r2SCAN predicts that Si-terminated fluorite-type NiSi$_{2}$(111) with one Al adatom per surface cell (cleavage plane chosen to leave the surface layer 0.78 Å above the adjacent (Ni) layer, 151 Å² in-plane cell) (remark: not checked against measurements) has a k∥-conserving fraction of electron reflection of 0.89 and an interband reflection probability of electrons of 0.28.
r2SCAN gives Al-terminated θ-CuAl2(110) under a graphene monolayer (cut with its top layer 1.35 Å above the next (Al) layer, termination variant 1, 163 Å² surface cell) (remark: not checked against measurements) a k∥-conserving fraction of electron reflection of 1 and an interband reflection probability of electrons of 0.16.